Al-site Zr near the a-ZrO2/a-Al2O3 interface (1.0 Å into the amorphous Al2O3 from interface 1, at a site bonded to 5 O) was studied in DFT-HSE06 (remark: one site in one model; a metastable level; the glass itself may hold the carrier; this method missed its lab check), where its (+1/0) charge transition level above the VBM of amorphous ZrO2 equals 4.81 eV, its (+1/0) charge transition level below the CBM of amorphous ZrO2 equals 0.26 eV, its (+1/0) charge transition level above the VBM of amorphous Al2O3 equals 4.82 eV and its (+1/0) charge transition level below the CBM of amorphous Al2O3 equals 0.61 eV.